Calculated properties

Compound  Symmetry  Functional  Formation energy [eV per atom]
Co10MoB3  Fm-3m  r2SCAN  -0.10